| Formula | Symmetry | Functional | Mean atomic volume [A^3/atom] |
|---|---|---|---|
| Cd2 Se1 Te2 Zn1 | P3m1 | GGA-PBE | 32.2 |
| PdNiAuZn | P4/nmm | PET-OMat-S (machine-learned potential) | 14.4 |